First-principles data

Task: estimate the HSE result for La3CaH8 (Pm-3m).
Answer: calculated band gap 0.00 eV

Task: estimate the BEEF-vdW result for Zr4Ir (I4/m).
Answer: density 8.81 g/cm³, energy above competing phases 34 meV/atom and states at Fermi level 1.14 per eV per atom

Q: What does the relaxation of a second structure type (r2SCAN) give for half-Heusler SnPdZr?
A: The calculated change of the functional's gap to the ZrBeSi-type form is -0.56 eV and the change of volume to the ZrBeSi-type form is -10.0 %.

Q: What does r²SCAN give for Pd2Au5 (C2/c)?
A: The volume is 16.8 Å³/atom.